Calculated properties

According to PET-OMAD-S (machine-learned potential), CGePb2 (P-4m2, No. 115) has a bulk elastic modulus of 58 GPa.